DFT results

When Bi substituting for Ge in Ag2GeS3 [Cmc21] (1 in 6) is calculated with DFT (r2SCAN), the substitution energy is 1.15 eV.
When Al at the Ga position (Al_Ga) in ZrCu2Ga [No. 225] (sublattice concentration 1/8) is calculated with PET-OMAD-S (machine-learned potential), the substitution energy is -0.17 eV.
When N at the O position (N_O) in Ba2LaRuO6 [No. 148] (sublattice concentration 1/18) is calculated with r²SCAN+D3(BJ) (remark: not the ground state; doubtful: it includes the strain energy of another functional's geometry), the substitution energy is 4.20 eV.
We ran DFT-PBEsol on Sn substituting for In in a sheet of InS (1 in 18) and found that its substitution energy is 1.22 eV.
We ran DFT-PBEsol on Sn substituting for Ge in GeSi7 [P-4m2] (1 in 4) and found that its substitution energy is 0.55 eV.
When Te at the S position (Te_S) (site 3 of 3) in enargite-type Cu3SbS4 (sublattice concentration 1/16) is calculated with hybrid DFT (HSE06), the substitution energy is 0.63 eV.
When Zn at the Ni position (Zn_Ni) in BiNiF6 [No. 148] (sublattice concentration 1/4) is calculated with MS0 (remark: doubtful: it includes the strain energy of another functional's geometry), the substitution energy is -0.08 eV.
We ran PBEsol+D3 on K substituting for Cs in Cs2Sb2Al2O7 [P-3m1] (1 in 6) (remark: doubtful: it includes the strain energy of another functional's geometry) and found that its substitution energy is 0.30 eV.